DFT results

r²SCAN+rVV10 run on FrAuH2 in R-3m finished: field gradient Vzz (Fr) = 10.3 ×10²¹ V/m², field gradient's asymmetry (Fr) = 0.00, field gradient Vzz (H) = 1.24 ×10²¹ V/m², field gradient's asymmetry (H) = 0.00, quadrupole coupling size (H) = 0.086 MHz, highest NQR line (H) = 0.064 MHz
r2SCAN run on Eu1 Ge1 Pt1 in P213, cubic finished: plasma frequency = 2.27 eV, rms Fermi velocity = 3.40 ×10⁵ m/s, resistivity times mean free path = 38.8 ×10⁻¹⁶ Ω m², spin polarisation of current = -41 %
r2SCAN run on La8 Mg1 in I4/mmm, tetragonal finished: mean Bader basin volume (La) = 36.2 Å³, mean Bader basin volume (Mg) = 30.3 Å³
r2SCAN run on τ-Co23B6 finished: field gradient Vzz (B) = 0.41 ×10²¹ V/m², field gradient's asymmetry (B) = 0.00, quadrupole coupling size (B) = 0.404 MHz, highest NQR line (B) = 0.202 MHz
r2SCAN run on Ag1 Au10 Ga2 in Fmmm, orthorhombic finished: colour CIELAB (L*) = 87, colour CIELAB (a*) = 1, colour CIELAB (b*) = 10, colour CIELAB (C*) = 10
r2SCAN run on Cu1 Ga4 La2 Rh3 in P-4m2, tetragonal finished: density = 8.22 g/cm³
r²SCAN+rVV10 run on At1 Br1 Se1 in P1, triclinic finished: volume = 39 Å³ per atom
r2SCAN run on Ca1 Ga1 Pd2 Si1 in P4/nmm, tetragonal finished: states at the Fermi level = 0.53 per eV per atom
r2SCAN run on Sc5 Sn4 in P63/mcm, hexagonal, recoil-free γ-ray resonance absorption by tin-119 finished: mean isomer shift against CaSnO3 or SnO2 = 1.89 mm/s
r²SCAN+rVV10 run on Au1 Cd1 Cs1 S2 in Cmme, orthorhombic finished: bulk modulus = 26 GPa
r²SCAN+rVV10 run on O2 Te1 in Pnma, orthorhombic finished: electron density of states mass = 0.77 m_e, effective density of conduction states at 300 K = 1.7e+19 per cm³, distance to the next conduction band = 0.36 eV, hole mass = 2.4 m_e, hole density of states mass = 7.3 m_e, effective density of valence states at 300 K = 4.9e+20 per cm³
r2SCAN run on Al3 Hf3 Pd2 Zn1 in P-62m, hexagonal finished: colour CIELAB (L*) = 80, colour CIELAB (a*) = 5, colour CIELAB (b*) = -1, colour CIELAB (C*) = 6
r²SCAN+rVV10 run on C15H18O4 in P21, monoclinic finished: mean Bader basin volume (C) = 9.0 Å³, mean Bader basin volume (H) = 6.5 Å³, mean Bader basin volume (O) = 16.4 Å³
r2SCAN run on Ho2Al in Pnma finished: unscreened plasma energy of free electrons = 2.55 eV, least unscreened plasma energy over polarisations = 2.23 eV, lowest plasmon = 13.29 eV, plasmonic quality −ε1/ε2 at 633 nm = 0.00, sunlight absorbed by an opaque piece = 43 %, daylight through a 10 nm film = 26 %
r2SCAN run on Cu1 Mn1 Rh1 Sn1 in F-43m, cubic finished: shear modulus = 32.5 GPa, Young's modulus = 90.9 GPa, Poisson ratio = 0.40, density = 9.34 g/cm³, hydrostatic bulk modulus = 147 GPa, universal anisotropy index = 13
r2SCAN run on Li1 Pd1 Pt6 in Fm-3m, cubic finished: energy of formation = -0.3 eV per atom
r2SCAN run on As2 Mg2 Pd5 in P4/mmm, tetragonal (remark: metallic, and in good metals electrons carry most of the heat) finished: bulk over shear modulus = 9.10, longitudinal sound speed = 3.98 km/s, transverse sound speed = 1.23 km/s, mean sound speed = 1.40 km/s, Debye temperature = 164 K, minimum lattice thermal conductivity = 0.55 W/(m K)
r2SCAN run on Ru2 Sc4 Zn1 in R-3m, rhombohedral finished: states at the Fermi level per eV per atom of its element (Sc 3d) = 0.75, states at the Fermi level per eV per atom of its element (Ru 4d) = 0.33, states at the Fermi level per eV per atom of its element (Zn 3d) = 0.006
r²SCAN+rVV10 run on S3 Sc2 in R-3m, rhombohedral finished: mean electron mass = 0.86 electron masses
r²SCAN+rVV10 run on rocksalt TmBi finished: reflectance (450 nm) = 42 %, reflectance (550 nm) = 42 %, reflectance (633 nm) = 42 %, reflectance (650 nm) = 42 %
r2SCAN run on Ba1 Ga3 Zn1 in I4mm, tetragonal finished: interband ε2 (3 eV) = 19, interband ε2 (5 eV) = 5.4
r2SCAN run on Ag1 Ge2 La1 Pd1 in I-4m2, tetragonal finished: reflectance (450 nm) = 43 %, reflectance (550 nm) = 45 %, reflectance (633 nm) = 46 %, reflectance (650 nm) = 47 %
r2SCAN run on Ac2 Li1 O6 Pd1 in P21/c, monoclinic finished: net moment = 0.1 μB per atom
r²SCAN+U+rVV10 run on Br6 Ti2 Tl1 in C2/m, monoclinic finished: Curie Weiss temperature = 422 K
r²SCAN+rVV10 run on C10H19N2O4P in P21, monoclinic finished: electron mass (along b) = 10 m_e
r2SCAN run on Al1 Co1 Ir1 Ti1 in F-43m, cubic finished: electrons per atom (filled shells, Ti 3d) = 2.9, band centre from the Fermi level (filled shells, Ti 3d) = -2.84 eV, electrons per atom (filled shells, Co 3d) = 7.8, band centre from the Fermi level (filled shells, Co 3d) = -2.31 eV, electrons per atom (filled shells, Ir 5d) = 8.1, band centre from the Fermi level (filled shells, Ir 5d) = -3.71 eV
r2SCAN run on LaZrAsO in P4/nmm finished: width of hyperbolic range = 1.00 eV, mean interband ε2 from 800 to 2500 nm = 3.0
r2SCAN run on ScTiCo4 in F-43m finished: shear modulus = 55.7 GPa, Young's modulus = 149 GPa, Poisson ratio = 0.34, density = 6.97 g/cm³, hydrostatic bulk modulus = 156 GPa, universal anisotropy index = 1.9
r2SCAN run on Mg5Ni3 in C2/c finished: interband ε2 (0.5 eV) = 123, interband ε2 (0.75 eV) = 57, interband ε2 (1 eV) = 40, interband ε2 (1.25 eV) = 29, interband ε2 (1.5 eV) = 20, interband ε2 (2 eV) = 15
r2SCAN run on Ac3 Ce1 K3 O8 in R-3m, rhombohedral finished: electrons per atom (filled shells, Ac 6d) = 1.1, band centre from the valence band top (filled shells, Ac 6d) = -1.44 eV, electrons per atom (filled shells, Ac 5f) = 0.4, band centre from the valence band top (filled shells, Ac 5f) = -0.90 eV, electrons per atom (filled shells, O 2p) = 4.8, band centre from the valence band top (filled shells, O 2p) = -1.01 eV
r2SCAN run on Cl2 K2 N4 O8 Pt1 in P21/c, monoclinic finished: mean Bader basin volume (K) = 20.6 Å³, mean Bader basin volume (Pt) = 14.3 Å³, mean Bader basin volume (N) = 7.6 Å³, mean Bader basin volume (Cl) = 32.2 Å³, mean Bader basin volume (O) = 16.0 Å³
r2SCAN run on Au2 Sr1 Zn5 in Immm, orthorhombic finished: absorption of a small sphere in water (400 to 700 nm) = 15 μm²/μm³, absorption of a small sphere in water (700 to 1350 nm) = 3.4 μm²/μm³